Calculated properties

| formula | symmetry | case | method | remark | conduction-band effective mass [m_e] |
|---|---|---|---|---|---|
| orthorhombic GaSc5N6 | No. 38 | - | r²SCAN | - | 0.52 |
| In3Ga4AlN8 | Pm | - | PBE+D3 | - | 0.09 |
| monoclinic In3SbS2Se4 | No. 8 | - | PBE+D3(BJ) | doubtful | 0.39 |
| monoclinic InSc2BN4 | No. 8 | (010) biaxial strain, ε_∥ = +1.5%, ε_⊥ = 0 | RPBE | doubtful: this method may have relaxed the cell to another structure than the given one | 0.35 |